compound; symmetry; theory; volume per atom [A^3/atom]
cubic SnInGd6; Fm-3m; GGA-PBE; 29